crystal  space group  system  method  result
InAl2P3  Imm2  -  HSE06@PBE  theoretical smallest direct gap 2.347 eV
tetragonal CuI  -  +2% [110] uniaxial strain  PBE+D3(BJ)  lowest optical phonon frequency at Γ (imaginary shown as negative) 14.93 cm-1